According to PBE+D3(BJ), beta-silicon nitride (initialized in the P63/m phase) has an energy per atom referenced to the I4̄3d structure of -58.03 meV/atom.